Formula	Symmetry	Case	Theory	Remark	Result
AuAgIn(11-20) surface	R3m, rhombohedral	6.2 Å thick film	BLYP	doubtful: it includes the strain energy of another functional's geometry	surface formation energy -0.04 J m⁻²
Na3AgLi4S4	P-43m, cubic	-	PBE+D3(BJ)	-	Hill shear modulus 15.22 GPa; VRH-averaged elastic modulus E 40.75 GPa; Γ-point frequency of the computational cell's topmost phonon branch 360.5 cm⁻¹; mixing energy relative to NaLiS and AgLiS in the F-43m structure 5.234 meV atom⁻¹; Poisson's ratio (Hill) 0.338; isotropic aggregate V_P 4.966 km/s
costibite CoSbS(010) surface	-	9.6 Å thick film	DFT (r2SCAN)	doubtful: it includes the strain energy of another functional's geometry	surface formation energy 1.42 J m⁻²
Mg3H2Cl4	I4/mmm	(100) surface, 14.6 Å film	DFT (PBEsol)	-	surface formation energy 0.17 J m⁻²